When platinum on the indium site (Pt_In) in rock-salt InN (on 1 of 16 sublattice sites) is calculated with GGA-PBEsol, the density of states within about 0.4 eV of the Fermi level is 0.120 states/eV per atom.